rutile germania (space group P4$_2$/mnm, no. 136), silicon-on-germanium substitution complexed with a missing germanium atom, charge -3, spin 1/2, about C1 symmetry, nucleus: Ge with 6 O at 1.86 to 1.91 Å, 4.37 Å from the atom with the most spin by DD-PBE0 on HSE06 geometries → e²qQ/h of ⁷³Ge 17.3 MHz, site spin magnetisation (Voronoi-cell integration) 0.000 electrons